Calculated properties

When Ce6N5 (C2/m, no. 12) is calculated with r2SCAN, the ΔEf is -1.51 eV atom⁻¹. When AgPt6Mn (P4/mmm, no. 123) is calculated with r2SCAN, the N(EF) including spin-orbit coupling is 0.87 per eV per atom. We ran r2SCAN on AmKO4 (C2/c, no. 15) and found that its Bader volume averaged over K sites is 18.9 Å^3, its Bader volume averaged over Am sites is 13.3 Å^3 and its Bader volume averaged over O sites is 15.2 Å^3. When NiHf4Ge4 (C2/m, no. 12) is calculated with r2SCAN, the volume-normalized absorption cross section of a small nanosphere in water (400–700 nm) is 13 μm²/μm³ and the volume-normalized absorption cross section of a small nanosphere in water (700–1350 nm) is 5.1 μm²/μm³. We ran r2SCAN on Al10Cu2Ca (Fmmm, no. 69) and found that its DOS at the Fermi level is 0.33 per eV per atom. We ran r2SCAN on β-AlLi3F6 and found that its electron effective mass me* at 4° from a is 0.69 m_0 and its electron mass transverse to that direction is 0.70 m_0. We ran r²SCAN shifted to the HSE06 gap on Na2CuAsO7C (P2_1/m, no. 11) and found that its long-wavelength limit of the optical refractive index n∞ is 1.93, its optical permittivity ε_opt is 3.74, its refractive index n (λ = 589 nm) is 2.24, its long-wavelength birefringence is 0.253, its 589 nm birefringence is 0.491 and its photon energy at which the direct absorption coefficient reaches 1 μm⁻¹ is 2.45 eV. When ordered V2W2.5Mo0.5 (P4/mmm, no. 123) is calculated with r2SCAN, the CIELAB lightness L* is 80, the color coordinate a* is 1, the CIE 1976 b* coordinate is 1 and the chroma in the CIE L*a*b* colour space is 2. We ran r²SCAN+U on CrMnSr2O6 (Fm-3m, no. 225) and found that its μ_Mn is 2.47 Bohr magnetons, its μ_Cr is -1.75 Bohr magnetons and its μ_O is 0.04 Bohr magnetons. When Ba2ErCu3O7 (Pmmm) is calculated with r2SCAN, the Bader volume averaged over Ba sites is 21.7 Å^3, the Bader volume averaged over Er sites is 12.1 Å^3, the Bader volume averaged over Cu sites is 10.3 Å^3 and the Bader volume averaged over O sites is 12.0 Å^3. We ran r²SCAN+rVV10 on DyCeTl2Se4 (P2/m, no. 10) and found that its density-of-states mass of conduction electrons is 9.8 m_0, its effective density of states for electrons at T = 300 K is 7.7e+20 cm^-3, its splitting between the lowest CB and the next like-spin CB is 0.00 eV, its hole density-of-states effective mass is 26 m_0, its NV (300 K) is 3.4e+21 cm^-3 and its VB1–VB2 splitting in the spin channel of the VBM is 0.53 eV. We ran r2SCAN on Pd2Bi (Cmcm) and found that its worst-axis ρ0λ is 18.5 ×10⁻¹⁶ Ω m². We ran r2SCAN on SnZnLa3 (C2/m, no. 12) and found that its ε2^inter(3 eV) is 10 and its ε2^inter(5 eV) is 5.5. When SnAuMn (F-43m, no. 216) is calculated with r2SCAN, the plasma frequency is 5.89 eV, the √⟨v_F²⟩ is 10.1 ×10⁵ m/s, the product of resistivity and mean free path is 15.2 ×10⁻¹⁶ Ω m² and the spin polarization of the current is 76 %. When Pu2O2Cl (P-3m1, no. 164) is calculated with r2SCAN, the calculated energy gap is 0.00 eV. When Sr3Mg2As4 (C2/m) is calculated with r²SCAN+rVV10, the interband transition threshold is 1.43 eV, the opaque-surface solar absorptance α_sol is 72 %, the VLT (10 nm film) is 61 %, the width of the hyperbolic region is 0.00 eV and the absorptive part ε2 of the interband dielectric function averaged from 800 to 2500 nm is 0.73. When YbCsI3 (Pnma, no. 62) is calculated with r²SCAN+rVV10, the bulk modulus is 18.3 GPa. We ran r2SCAN on RhAuTeO6 (P-31c, no. 163) and found that its magnitude of the spin contribution to the gold magnetic moment in the presence of SOC is 0.60 Bohr magnetons. We ran r2SCAN on ZnKBP2O8 (C2/c, no. 15) and found that its Bader volume averaged over K sites is 20.2 Å^3, its Bader volume averaged over Zn sites is 10.9 Å^3, its Bader volume averaged over B sites is 1.1 Å^3, its Bader volume averaged over P sites is 2.8 Å^3 and its Bader volume averaged over O sites is 16.1 Å^3. We ran r²SCAN+rVV10 shifted to the HSE06 gap on LaSe2 (P4bm) and found that its refractive index for 589 nm light polarised normal to the c axis is 3.03 and its refractive index nc at 589 nm is 3.10. When NaBiI4O12 (Cc, no. 9) is calculated with r²SCAN+rVV10, the ΔEf is -0.71 eV atom⁻¹. We ran r2SCAN on MoSc (P4/nmm, no. 129) and found that its principal component of the electric field gradient at the scandium site is 0.42 ×10²¹ V/m², its asymmetry parameter η of the Sc EFG tensor is 0.00, its unsigned quadrupole coupling constant (QCC) of Sc is 2.22 MHz, its position of the highest-frequency peak in the scandium NQR spectrum is 0.476 MHz, its principal component of the electric field gradient at the molybdenum site is 6.24 ×10²¹ V/m² and its asymmetry parameter η of the Mo EFG tensor is 0.00. When PdC10N2H8Br2Cl2 (P-1, no. 2) is calculated with r²SCAN+rVV10, the G is 6.2 GPa, the tensile modulus is 16.1 GPa, the Poisson ratio (ν) is 0.30, the D_calc is 2.41 g/cm³, the bulk modulus is 11.4 GPa and the universal elastic anisotropy (AU) is 6.4. When PbAu2Li4Ge (P-4m2, no. 115) is calculated with HSE06, the calculated energy gap is 0.00 eV.